- an N vacancy in a stack of amorphous SiO2 between TiN(001) electrodes with 1.7 more O per nm², in the electrode's outer plane at interface 1, at a site bonded to 5 Ti, 8.6×10¹³ per cm²: r2SCAN (remark: one site in one model) minimum Ti-Ti distance across the vacant site 3.07 Å
- one tungsten atom on free-standing monolayer 1H-TaS<sub>2</sub> with oxygen in place of one sulfur of the upper face, at the transition state for passing through: rev-vdW-DF2 nearest-neighbour W–Ta distance 2.56 Å, E<sub>def</sub>(sheet) 5.52 eV